Simulation summary

Task: estimate the WC result for ErGa₃ (Pm3̄m) (at 15 GPa).
Answer: calculated band gap 0.0 eV